Computed values

crystal  symmetry  theory  ΔH_mix relative to LiCuAl₂Se₄ (I4̄2m) and LiCuGa₂Se₄ (I4̄2m) [meV/atom]
GaAlCuLiSe₄  I4̄, tetragonal  HSE06  0.852